Computed values

ωB97X-D3(BJ) gives the transition state for gas-phase ligand exchange between WH2(O)F2 and BH3 to give WH3(O)F and BH2F (singlet path, step 2 of 2) an absolute value of the imaginary frequency of 43 1/cm, a bond length d_W–B of the additional bond between the two reacting species of 2.47 Å, a W-B MBO (additional reactant–reactant bond) of 0.29 and a net Hirshfeld charge on the first reactant moiety of 0.06 e.
ωB97X-D3(BJ) gives the transition state of the gas-phase abstraction Cu(P(CH3)3)(acac) + OH → Cu(P(CH2)(CH3)2)(acac) + H2O (doublet path; acac: acetylacetonate) an absolute value of the imaginary frequency of 279 1/cm, a bond length d_Cu–O of the additional bond between the two reacting species of 2.18 Å, a Cu-O MBO (additional reactant–reactant bond) of 0.30, a net Hirshfeld charge on the first reactant moiety of 0.11 e and a sum of atomic spin populations over the first reactant of 0.96.
ωB97X-D3(BJ) predicts that the Al(C2H5)2(OH) + H2O → Al(C2H5)(OH)2 + C2H6 TS (protolysis, gas phase) (singlet path) has an absolute value of the imaginary frequency of 1220 1/cm, a bond length d_Al–H of the additional bond between the two reacting species of 1.79 Å, an Al-H MBO (additional reactant–reactant bond) of 0.14 and a net Hirshfeld charge on the first reactant moiety of -0.04 e.